Relaxed structures from a DFT study of Ge on P's site at the B core of the 30° Shockley partial in BP (F-43m)

They can include metastable forms and reference structures, such as a clean host or a free molecule. Learned potentials proposed many of the starting structures, and made any amorphous part.

The defect in the dipole's cell (B288GeP287, charge -1), relaxed in r2SCAN:
576
Lattice="17.1489 -15.7539 0.7958 16.2748 15.7539 -0.6512 0 0 12.8304" pbc="T T T"
P 10.005 7.536 -0.246
B 11.877 8.188 -0.154
B 22.995 8.188 -0.196
P 13.77 4.908 -0.102
P 19.335 4.908 -0.084
B 15.624 5.56 -0.082
B 21.173 5.571 -0.126
P 15.607 7.525 -0.094
P 21.155 7.524 -0.135
B 17.461 8.176 -0.09
P 17.466 10.139 -0.068
P 11.893 10.165 -0.134
B 13.768 10.807 -0.076
B 19.317 10.79 -0.086
P 17.544 2.288 -0.014
B 13.817 2.943 -0.048
B 19.378 2.948 -0.04
P 13.815 12.775 -0.012
P 19.342 12.753 -0.035
B 15.689 13.43 0.012
P 10.334 -0.368 0.145
P 15.791 -0.333 0.086
B 12.126 0.313 0.074
B 17.62 0.324 0.066
B 10.367 -2.345 0.242
B 21.479 -2.276 0.218
P 23.42 -5.549 0.363
B 8.578 -5.028 0.378
B 25.299 -4.873 0.441
P 8.58 -3.117 0.374
P 25.29 -2.875 0.419
P 6.719 -5.631 0.468
B 4.905 -2.349 0.573
B 27.208 -2.249 0.732
P 4.957 -0.353 0.705
B 3.176 0.332 0.787
P 32.967 -0.336 0.925
B 31.154 0.335 0.97
P 3.363 2.31 0.958
B 5.263 2.952 1.032
P 27.385 -0.276 1.095
P 5.304 4.922 1.102
B 27.605 3.04 1.224
P 27.625 4.972 1.256
B 7.187 5.551 1.256
B 9.071 8.21 1.324
P 9.143 2.24 1.43
P 25.783 2.396 1.411
P 10.962 4.9 1.424
B 23.935 5.606 1.373
P 23.923 7.545 1.38
B 11.001 2.928 1.489
B 22.145 2.96 1.503
P 16.56 4.905 1.531
P 22.107 4.919 1.465
B 12.824 5.561 1.482
B 18.405 5.56 1.521
P 12.813 7.532 1.466
P 18.386 7.52 1.509
B 14.677 8.181 1.506
B 20.231 8.174 1.481
P 14.688 10.149 1.529
P 20.231 10.128 1.498
B 16.551 10.8 1.546
P 7.673 -0.543 1.598
Ge 24.064 -0.285 1.642
B 20.413 0.333 1.641
P 14.762 2.286 1.581
P 20.32 2.295 1.564
B 16.605 2.943 1.578
P 16.591 12.766 1.604
B 18.448 13.424 1.596
B 16.823 -12.772 1.746
P 13.025 -0.344 1.712
P 18.581 -0.327 1.672
B 9.383 0.29 1.715
B 14.854 0.323 1.68
P 14.967 -13.434 1.754
P 16.866 -10.808 1.805
B 18.726 -10.156 1.823
P 18.743 -8.189 1.848
B 15.036 -7.527 1.843
P 15.022 -5.568 1.832
B 16.866 -4.912 1.822
P 11.289 -2.981 1.848
P 16.826 -2.949 1.776
B 13.112 -2.307 1.788
B 18.669 -2.292 1.773
B 13.189 -10.133 1.853
P 13.193 -8.182 1.871
B 20.603 -7.54 1.889
P 20.598 -5.571 1.872
B 11.319 -4.939 1.886
B 22.451 -4.91 1.932
P 22.446 -2.941 1.871
B 24.3 -2.319 1.949
P 24.353 -8.21 2.03
B 9.497 -7.565 1.968
P 9.491 -5.623 1.974
B 7.649 -2.438 1.964
B 25.828 0.573 2.001
P 26.233 -5.553 2.099
B 5.799 -4.983 2.095
P 5.81 -3.038 2.127
B 28.116 -4.921 2.254
P 28.153 -2.946 2.321
B 6.028 0.295 2.279
B 30.058 -2.314 2.397
P 2.267 -0.342 2.374
B 0.451 0.331 2.42
P 30.256 -0.335 2.564
B 28.48 0.332 2.639
P 6.213 2.259 2.628
P 28.511 2.331 2.773
B 8.13 2.867 2.941
P 8.132 4.87 2.904
B 26.699 5.616 2.881
B 24.837 3.109 2.978
P 24.839 5.009 2.972
B 10.005 5.547 2.993
P 10.005 7.537 2.963
B 23.001 8.18 3.011
P 11.96 2.275 3.141
P 23.049 2.328 3.124
P 13.767 4.906 3.106
P 19.34 4.907 3.123
B 15.622 5.56 3.126
B 21.178 5.57 3.08
P 15.607 7.525 3.113
P 21.158 7.523 3.071
B 11.877 8.189 3.055
B 17.462 8.177 3.117
P 17.47 10.141 3.138
P 11.891 10.167 3.076
B 13.766 10.807 3.136
B 19.323 10.794 3.12
P 17.55 2.288 3.192
B 13.812 2.94 3.161
B 19.384 2.947 3.166
P 13.81 12.775 3.202
P 19.358 12.758 3.17
B 15.683 13.43 3.226
P 17.726 -13.438 3.339
P 15.807 -0.332 3.288
P 21.302 -0.308 3.295
B 12.066 0.313 3.303
B 17.639 0.325 3.268
B 23.055 0.38 3.279
B 14.072 -12.762 3.385
B 19.599 -12.776 3.364
P 14.101 -10.8 3.437
P 19.649 -10.811 3.428
B 15.95 -10.147 3.42
P 15.961 -8.184 3.442
B 17.813 -7.531 3.447
P 17.802 -5.566 3.436
B 14.09 -4.919 3.436
P 14.051 -2.959 3.393
P 19.618 -2.946 3.402
B 15.885 -2.296 3.368
B 21.464 -2.277 3.423
P 10.232 -0.375 3.375
B 21.523 -10.167 3.489
P 10.426 -8.202 3.547
P 21.544 -8.191 3.509
B 12.266 -7.536 3.487
P 12.253 -5.583 3.478
B 19.654 -4.912 3.456
B 10.351 -2.331 3.454
B 23.415 -7.54 3.602
P 23.42 -5.554 3.57
B 8.553 -4.963 3.591
P 8.54 -3.002 3.589
P 25.302 -2.898 3.61
P 6.717 -5.626 3.677
B 25.301 -4.885 3.667
B 4.938 -2.351 3.778
B 27.23 -2.271 3.921
P 5.078 -0.372 3.886
B 25.812 0.541 3.869
B 3.248 0.322 3.966
P 27.48 -0.3 4.189
P 32.947 -0.336 4.159
B 31.131 0.333 4.207
P 3.376 2.303 4.157
B 5.27 2.942 4.229
P 5.309 4.918 4.304
B 27.615 3.029 4.405
P 25.794 2.389 4.477
P 27.624 4.966 4.455
B 7.189 5.548 4.462
B 9.071 8.206 4.537
P 9.117 2.23 4.647
P 10.956 4.894 4.633
B 23.932 5.61 4.606
P 23.923 7.548 4.604
B 10.989 2.919 4.699
B 22.134 2.982 4.723
P 16.56 4.906 4.738
P 22.099 4.932 4.685
B 12.822 5.557 4.69
B 18.405 5.56 4.726
P 12.812 7.529 4.673
P 18.385 7.519 4.716
B 14.677 8.179 4.713
B 20.23 8.172 4.687
P 14.69 10.147 4.736
P 20.228 10.125 4.707
P 24.173 -0.261 4.759
P 14.765 2.287 4.785
P 20.312 2.296 4.781
B 16.606 2.943 4.783
B 16.553 10.799 4.752
P 16.595 12.765 4.808
B 18.454 13.424 4.798
P 13.042 -0.343 4.9
P 18.556 -0.329 4.902
B 14.864 0.323 4.874
B 20.37 0.328 4.876
P 14.962 -13.434 4.968
B 16.82 -12.771 4.96
P 16.865 -10.806 5.015
B 18.726 -10.152 5.033
P 15.02 -5.57 5.041
B 16.864 -4.914 5.031
P 11.292 -2.981 5.047
P 16.822 -2.951 4.985
B 13.115 -2.306 4.989
B 18.662 -2.294 4.984
B 9.274 0.279 4.984
B 13.188 -10.137 5.058
P 13.192 -8.185 5.078
P 18.745 -8.184 5.056
B 15.035 -7.529 5.051
B 20.608 -7.532 5.097
P 20.605 -5.559 5.079
B 11.321 -4.94 5.087
B 22.468 -4.896 5.137
P 22.443 -2.918 5.067
B 24.306 -2.224 5.108
P 24.353 -8.213 5.238
B 9.498 -7.565 5.164
P 9.492 -5.625 5.162
P 26.232 -5.558 5.312
B 5.793 -4.987 5.307
B 7.623 -2.431 5.262
P 5.797 -3.046 5.353
B 28.111 -4.919 5.467
P 28.143 -2.94 5.537
B 30.041 -2.31 5.611
P 2.297 -0.343 5.56
B 0.481 0.331 5.61
B 5.913 0.313 5.552
P 7.613 -0.538 5.664
P 30.161 -0.325 5.796
B 28.318 0.356 5.874
P 6.189 2.271 5.85
P 28.468 2.335 5.986
P 8.127 4.872 6.115
B 26.704 5.606 6.087
B 8.12 2.875 6.153
B 24.901 2.964 6.175
P 24.871 4.934 6.174
B 10.004 5.546 6.203
P 10.006 7.534 6.171
B 22.994 8.19 6.219
P 11.969 2.276 6.344
P 23.081 2.315 6.31
P 13.77 4.907 6.313
P 19.334 4.91 6.332
B 15.624 5.56 6.333
B 21.17 5.578 6.291
P 15.607 7.525 6.321
P 21.153 7.528 6.281
B 11.878 8.187 6.261
B 17.461 8.176 6.325
P 17.467 10.139 6.347
P 11.893 10.164 6.281
B 13.769 10.806 6.34
B 19.317 10.791 6.329
B 23.233 0.356 6.398
P 17.541 2.288 6.401
B 13.816 2.943 6.366
B 19.375 2.949 6.375
P 13.815 12.774 6.404
P 19.342 12.753 6.38
B 15.69 13.43 6.428
P 17.736 -13.438 6.542
P 15.785 -0.333 6.502
P 21.375 -0.317 6.466
B 12.125 0.312 6.489
B 17.611 0.323 6.483
B 14.052 -12.769 6.595
B 19.607 -12.778 6.567
P 14.093 -10.805 6.645
P 19.653 -10.811 6.633
B 15.946 -10.15 6.628
P 17.803 -5.566 6.643
B 14.085 -4.919 6.644
P 14.045 -2.959 6.602
P 19.618 -2.944 6.608
B 15.877 -2.297 6.577
B 21.47 -2.28 6.628
P 10.333 -0.368 6.56
B 21.526 -10.169 6.694
P 15.959 -8.186 6.65
P 21.546 -8.191 6.715
B 12.263 -7.538 6.694
B 17.813 -7.531 6.655
P 12.248 -5.583 6.686
B 19.657 -4.911 6.663
B 10.366 -2.345 6.657
P 10.421 -8.2 6.754
B 23.417 -7.538 6.808
P 23.419 -5.548 6.777
B 8.578 -5.027 6.793
P 8.58 -3.116 6.789
P 25.291 -2.859 6.82
P 6.719 -5.63 6.883
B 25.291 -4.866 6.866
B 4.906 -2.348 6.988
B 27.209 -2.255 7.145
P 4.958 -0.354 7.12
B 3.177 0.332 7.203
P 32.967 -0.337 7.342
B 31.152 0.334 7.386
P 3.363 2.31 7.373
B 5.264 2.952 7.447
P 27.367 -0.283 7.504
P 5.305 4.923 7.517
B 27.6 3.022 7.642
P 27.618 4.963 7.671
B 7.187 5.551 7.672
B 9.07 8.21 7.74
P 9.143 2.239 7.846
P 25.766 2.395 7.823
P 10.963 4.898 7.839
B 23.934 5.609 7.788
P 23.923 7.548 7.795
B 11.002 2.927 7.904
B 22.141 2.968 7.916
P 16.558 4.906 7.947
P 22.103 4.927 7.879
B 12.825 5.56 7.898
B 18.403 5.562 7.936
P 12.814 7.531 7.881
P 18.385 7.521 7.925
B 14.677 8.181 7.921
B 20.23 8.178 7.896
P 14.689 10.149 7.945
P 20.23 10.13 7.913
P 7.674 -0.543 8.013
P 14.76 2.286 7.996
P 20.316 2.296 7.978
B 16.603 2.943 7.993
B 16.551 10.8 7.961
P 16.591 12.766 8.019
B 18.448 13.424 8.011
P 13.022 -0.344 8.127
P 18.571 -0.329 8.086
P 24.072 -0.274 8.074
B 9.383 0.29 8.13
B 14.849 0.323 8.096
B 20.402 0.331 8.054
P 14.967 -13.434 8.168
B 16.824 -12.772 8.162
P 16.867 -10.807 8.221
B 18.728 -10.154 8.239
P 15.02 -5.571 8.247
B 16.865 -4.914 8.237
P 16.822 -2.951 8.191
B 13.111 -2.307 8.203
B 18.664 -2.293 8.188
B 13.185 -10.141 8.268
P 13.19 -8.187 8.286
P 18.745 -8.186 8.263
B 15.034 -7.53 8.258
B 20.608 -7.534 8.304
P 20.602 -5.563 8.287
B 11.319 -4.939 8.301
B 22.463 -4.901 8.347
P 11.288 -2.981 8.263
P 22.431 -2.926 8.28
B 24.284 -2.232 8.338
P 24.353 -8.21 8.446
B 9.497 -7.564 8.383
P 9.49 -5.623 8.389
B 7.649 -2.438 8.38
B 25.761 0.536 8.399
P 26.232 -5.55 8.513
B 5.799 -4.982 8.51
P 5.811 -3.038 8.543
B 28.116 -4.921 8.669
P 28.152 -2.948 8.737
B 6.029 0.295 8.694
B 30.055 -2.314 8.811
P 2.268 -0.342 8.789
B 0.452 0.331 8.834
P 30.243 -0.334 8.975
P 6.214 2.259 9.043
B 28.463 0.336 9.053
P 28.512 2.331 9.191
P 8.132 4.869 9.319
B 26.698 5.615 9.296
B 8.13 2.867 9.356
B 24.839 3.113 9.391
P 24.839 5.014 9.387
B 10.006 5.546 9.407
P 10.006 7.535 9.376
B 23 8.182 9.426
P 23.053 2.335 9.524
P 13.767 4.906 9.522
P 19.338 4.909 9.538
B 15.622 5.56 9.542
B 21.176 5.576 9.493
P 15.607 7.525 9.529
P 21.156 7.527 9.485
B 11.877 8.189 9.47
B 17.461 8.178 9.533
P 11.891 10.167 9.491
B 19.323 10.794 9.536
B 23.087 0.351 9.614
P 11.96 2.274 9.556
P 17.547 2.289 9.606
B 13.811 2.94 9.577
B 19.382 2.948 9.581
P 17.47 10.141 9.554
B 13.766 10.808 9.551
P 13.808 12.776 9.617
P 19.358 12.758 9.585
B 15.682 13.43 9.64
P 15.803 -0.332 9.702
P 21.298 -0.315 9.693
B 12.065 0.312 9.719
B 17.631 0.324 9.681
P 17.727 -13.437 9.754
B 14.073 -12.763 9.799
B 19.599 -12.776 9.779
P 19.65 -10.81 9.844
B 15.95 -10.148 9.835
P 14.05 -2.959 9.808
P 19.612 -2.947 9.817
B 15.883 -2.297 9.783
B 21.458 -2.279 9.839
P 10.232 -0.375 9.79
P 14.101 -10.802 9.852
B 21.524 -10.165 9.904
P 15.961 -8.185 9.857
P 21.545 -8.189 9.925
B 12.265 -7.537 9.902
B 17.813 -7.531 9.862
P 12.253 -5.584 9.893
P 17.802 -5.567 9.851
B 14.089 -4.92 9.851
B 19.654 -4.913 9.872
B 10.351 -2.331 9.869
P 10.426 -8.202 9.962
B 23.416 -7.538 10.016
P 23.421 -5.548 9.985
B 8.553 -4.962 10.006
P 8.54 -3.002 10.005
P 25.303 -2.872 10.029
P 6.717 -5.625 10.092
B 25.296 -4.871 10.072
B 4.939 -2.351 10.193
B 27.233 -2.265 10.337
P 5.078 -0.372 10.302
B 25.792 0.531 10.286
B 3.249 0.322 10.381
P 27.473 -0.296 10.607
P 32.945 -0.336 10.57
B 31.126 0.334 10.619
P 3.376 2.303 10.572
B 5.27 2.943 10.644
P 5.309 4.918 10.719
B 27.614 3.028 10.821
P 25.79 2.388 10.892
P 27.623 4.967 10.871
B 7.189 5.549 10.876
B 9.071 8.207 10.945
P 10.956 4.894 11.048
B 23.933 5.61 11.022
P 23.923 7.548 11.019
P 9.117 2.23 11.062
B 10.989 2.919 11.114
B 22.133 2.983 11.131
P 22.099 4.933 11.09
B 12.821 5.557 11.106
B 18.405 5.56 11.142
P 12.812 7.529 11.088
P 18.385 7.519 11.132
B 14.677 8.179 11.128
B 20.23 8.172 11.103
P 20.228 10.125 11.123
P 24.161 -0.261 11.155
P 14.765 2.287 11.2
P 20.312 2.297 11.193
B 16.607 2.943 11.199
P 16.56 4.906 11.153
P 14.69 10.147 11.151
B 16.553 10.799 11.167
P 16.595 12.765 11.223
B 18.454 13.424 11.213
P 13.042 -0.342 11.316
P 18.557 -0.329 11.306
B 14.864 0.323 11.29
B 20.373 0.329 11.283
P 14.962 -13.434 11.383
B 16.82 -12.77 11.374
P 16.865 -10.806 11.43
B 18.726 -10.152 11.448
B 16.864 -4.914 11.446
P 16.822 -2.951 11.401
B 13.115 -2.306 11.405
B 18.663 -2.293 11.4
B 9.274 0.279 11.4
B 13.188 -10.138 11.473
P 13.191 -8.185 11.494
P 18.745 -8.184 11.471
B 15.035 -7.529 11.466
B 20.608 -7.531 11.512
P 15.02 -5.57 11.456
P 20.605 -5.559 11.495
B 11.321 -4.94 11.502
P 11.292 -2.981 11.463
P 22.443 -2.916 11.485
B 24.305 -2.221 11.533
B 9.498 -7.564 11.579
P 9.492 -5.625 11.577
B 22.469 -4.894 11.553
P 24.354 -8.212 11.652
P 26.232 -5.557 11.721
B 5.793 -4.987 11.723
B 7.623 -2.431 11.677
P 5.797 -3.046 11.769
B 28.111 -4.917 11.881
P 28.141 -2.938 11.957
B 30.039 -2.308 12.026
P 2.296 -0.343 11.974
B 0.48 0.332 12.023
B 5.913 0.313 11.967
P 7.613 -0.539 12.08
P 30.161 -0.322 12.208
B 28.321 0.362 12.292
P 6.188 2.272 12.265
P 28.469 2.341 12.404
P 8.127 4.873 12.53
B 26.704 5.607 12.503
B 8.12 2.876 12.568
B 24.901 2.959 12.593
P 24.872 4.93 12.589
B 10.004 5.547 12.616
B 23.191 0.389 12.734
P 23.074 2.317 12.71
P 11.969 2.276 12.759
P 21.378 -0.308 12.867
P 17.735 -13.438 12.957
B 14.053 -12.767 13.01
B 19.606 -12.778 12.981
P 19.652 -10.812 13.048
B 15.946 -10.149 13.043
P 14.046 -2.958 13.017
P 19.626 -2.941 13.025
B 15.88 -2.297 12.992
P 14.094 -10.803 13.061
B 21.526 -10.169 13.109
P 15.96 -8.185 13.065
P 21.545 -8.192 13.131
B 12.263 -7.537 13.11
B 17.813 -7.531 13.07
P 12.248 -5.583 13.101
P 17.804 -5.565 13.058
B 14.086 -4.919 13.06
B 19.658 -4.91 13.079
P 10.421 -8.2 13.169
B 23.416 -7.538 13.222
